Benchmark for CuZnAs (F-43m)

Lattice constant a
- lab: 5.87 Å (C1)
- lab: 5.872 Å (cubic)
- calculated, r2SCAN: 5.76 Å
- calculated, PBEsol: 5.814 Å